Calculated properties

Crystal; Symmetry; Case; Method; Remark; Result
GaBN₂; P6̄m2, #187; at 2 GPa; r²SCAN+D4; doubtful; hole mass (harmonic mean over directions) 0.512 m_e
LiAuH₂S₂; Pm, #6; at 6 GPa; r²SCAN; -; hole mass (harmonic mean over directions) 0.329 m_e
Li2BaNb2O7; I4/mmm; -; PBEsol; -; hole mass (harmonic mean over directions) 1.489 m_e
BaAlBO₃F₂; P6₃/m, #176; -; PBEsol; doubtful; hole mass (harmonic mean over directions) 4.450 m_e
Ga₆Al₂Se₅S₃; P3m1, #156; -; r²SCAN+D3(BJ); -; hole mass (harmonic mean over directions) 0.580 m_e
indium sulfide; Cc, #9; -4.5% [010] uniaxial strain, lateral dimensions fixed; PBEsol; -; "hole mass (harmonic mean over directions) 0.585 m_e; energy relative to the unstrained cell 7.545 meV/atom; uniaxial stress, positive in tension -2.202 GPa"
B₆As₅Sb; Pm, #6; (100) plane strained biaxially by -1%; TASK; -; hole mass (harmonic mean over directions) 0.200 m_e
Sr₁₂Si₃GeO₄; Pm, #6; -; r²SCAN; -; hole mass (harmonic mean over directions) 0.205 m_e
In₃Al₂PSb₄; C2, #5; (001) plane strained biaxially by +1.5%; SCAN; -; hole mass (harmonic mean over directions) 0.081 m_e
C₄H₈N₁₂O₆; P2₁/c, #14; -; rVV10; -; hole mass (harmonic mean over directions) 2.894 m_e
NaLiCrO4; I-4; -; r²SCAN; doubtful; hole mass (harmonic mean over directions) 7.483 m_e
LiHg2AlSe4; I-42m; -; r²SCAN; -; hole mass (harmonic mean over directions) 0.294 m_e
Ruddlesden-Popper strontium orthostannate; I4/mmm, #139; at 3 GPa; PBEsol; -; "hole mass (harmonic mean over directions) 1.293 m_e; median energy of the optical transitions 8.690 eV"
SnPt₂S₄Se₂; P3m1, #156; -; rev-vdW-DF2; doubtful: the gap is so narrow that the bands may be inverted; hole mass (harmonic mean over directions) 0.847 m_e
Ba₂SnTe₃; C2/c, #15; -; r²SCAN; doubtful; hole mass (harmonic mean over directions) 1.311 m_e
NaC9H7O7; P-1; -1.5% uniaxial strain along [001], other dimensions held; r²SCAN+D3(BJ); doubtful; hole mass (harmonic mean over directions) 2.469 m_e
tetragonal strontium hafnate; I4/mcm, #140; -1.5% [110] uniaxial strain; PBEsol; doubtful; hole mass (harmonic mean over directions) 0.771 m_e
GaAlP₂; P3m1, #156; -; PBEsol; -; hole mass (harmonic mean over directions) 0.325 m_e
Mg2Sc2S3Te2; P-3m1; -; r²SCAN+D3(BJ); -; hole mass (harmonic mean over directions) 3.477 m_e
ullmannite-type IrBiSe; -; +1.6% [111] uniaxial strain, lateral dimensions fixed; MS1; -; hole mass (harmonic mean over directions) 0.343 m_e
Mg₃TeSe₂; Immm, #71; -; PBEsol; -; "hole mass (harmonic mean over directions) 0.453 m_e; shear modulus (Hill average) 39.15 GPa; Young's modulus (Hill average) 96.19 GPa; median energy of the optical transitions 4.927 eV; Poisson's ratio (Hill average) 0.229"
Bi₃SbS₃; P2₁/m, #11; (100) plane strained biaxially by +2%; r²SCAN; -; "hole mass (harmonic mean over directions) 0.314 m_e; energy relative to the unstrained cell 4.228 meV/atom; mean in-plane stress, positive in tension 1.015 GPa"
InB6As7; R3; -; PBEsol+D3; -; hole mass (harmonic mean over directions) 0.242 m_e
CsO2Cl; Cmcm; +3% biaxial strain in the (100) plane, other dimensions held; r²SCAN; -; hole mass (harmonic mean over directions) 2.314 m_e
Si3Ge4; C2/m; -; PBEsol; -; hole mass (harmonic mean over directions) 0.131 m_e
cubic strontium stannate; Pm3̄m, #221; (111) plane strained biaxially by +1.5%; PBEsol; -; "hole mass (harmonic mean over directions) 1.002 m_e; energy relative to the unstrained cell 5.257 meV/atom; mean in-plane stress, positive in tension 4.280 GPa"
In₂AlP₂As; Cm, #8; -; r²SCAN; -; hole mass (harmonic mean over directions) 0.222 m_e
NiAg₂Mn₂O₆; R3, #146; at 4 GPa; PBEsol; doubtful; hole mass (harmonic mean over directions) 3.466 m_e
PbSn₄Te₅; C2/m, #12; -; r²SCAN; doubtful: the gap is so narrow that the bands may be inverted; hole mass (harmonic mean over directions) 0.042 m_e
Sn₂Zr₂S₇Se; P3m1, #156; -; r²SCAN+D3(BJ); -; "hole mass (harmonic mean over directions) 0.339 m_e; median energy of the optical transitions 5.048 eV"
Zn₂InPN₄; I4̄, #82; -; optB88-vdW; doubtful; hole mass (harmonic mean over directions) 0.984 m_e
α-Bi2O3; P21/c; +1% uniaxial strain along [100]; r²SCAN; -; "hole mass (harmonic mean over directions) 1.177 m_e; energy relative to the unstrained cell 0.307 meV/atom; uniaxial stress, positive in tension 0.637 GPa"